Simulation summary

rev-vdW-DF2 predicts that the reaction Ru(EtCp)2* → Ru(cyclo[C(CHCH3)CHCHCHCH])(EtCp)* + H* on Al-terminated RuAl(100) precovered with 22.3 Ru per nm² (1.61 nm² cell) (remark: the search may have missed a lower arrangement of the layer) has a transition-state C–H bond length for the bond being broken of 1.50 Å, a transition-state imaginary-mode wavenumber with immobile slab atoms, sign dropped of 730 1/cm, a transition-state net Bader charge of the adsorbate of -0.95 e and a change in forward activation energy on including zero-point energy of -0.10 eV.